| Compound | Method | Remark | E$_a$ (diffusion, incl. any defect formation) [eV] |
|---|---|---|---|
| Ta migration in bulk Ru | RPBE | the same calculation in r2SCAN missed its lab check | 4.75 |